Calculated properties

monoclinic HfSTe (P2₁/m), neutral interstitial S, 24 atoms per supercell
functional: r²SCAN+D3(BJ)
maximum host-atom displacement: 0.945 Å

orthorhombic Fr₂PtTe₂ (Immm), neutral interstitial Fr, 35 atoms per supercell
functional: r2SCAN meta-GGA
maximum host-atom displacement: 1.765 Å

rhombohedral Cu₂Cr₃SbS₈ (R3̄m), neutral interstitial S, 28 atoms per supercell
functional: r2SCAN meta-GGA
maximum host-atom displacement: 1.129 Å

TaSn2S4Se2 (C2/m), neutral Se interstitial, 27-atom cell
functional: r²SCAN+D3(BJ)
maximum host-atom displacement: 0.761 Å